Formula, Symmetry, Functional, Result
hexagonal Pt₂In₃, P6₃/mmc, r2SCAN, calculated density 11.37 g cm⁻³; energy relative to competing phases 66 meV atom⁻¹; cohesive energy 4.26 eV per atom; electronic DOS g(EF) 0.48 per eV per atom
triclinic ZnNiSb₂F₁₆, P1̄, HSE06, computed VBM–CBM gap 2.30 eV